First-principles data

Ho3ScO6 (Ia-3) was studied in r2SCAN+rVV10 (remark: 4f moments left out), where its net magnetization equals 0.0 μ_B/atom.
Within r2SCAN+U, Ni3LiO4 (C2/m, #12) is found to have a largest local moment of 1.66 μ_B, a spontaneous magnetization of 0.17 T and an energy of the lowest non-ferromagnetic order relative to the ferromagnetic state of -48 meV per magnetic atom.
V4LiO5F7 (P1, #1) was studied in r2SCAN+U, where its average volume per atom equals 12 A^3/atom.
Ir2Bi5O12 (C2/m, #12) was studied in r2SCAN (remark: with spin-orbit coupling), where its E_hull (compound itself excluded from the hull) equals 55 meV per atom.